Compound & Space group & Case & Functional & Relative energy E_rel (reference: P63 ordering) [meV/atom] \\
\hline
ordered Ge₀.₅Si₀.₅O₂ & #150 & P321 order with 62% unlike pairs & r2SCAN & -4.214 \\